We ran LAK on r2SCAN geometries on an In atom (bonded to 5 O; to 6 O without the defect; 2.45 Å from the defect) at an O vacancy holding one H (charge +1; as H on metal; the missing O was bonded to 1 In, 1 Ga and 1 Zn; nearest metals Zn at 2.0 Å, Ga at 2.0 Å, In at 2.5 Å, Ga at 2.7 Å and Ga at 3.1 Å) in am-InGaZnO₄ (remark: such values missed their lab check, which had only other elements; a learned potential made the glass) and found that its ¹¹⁵In quadrupolar coupling constant C_Q is 247 MHz.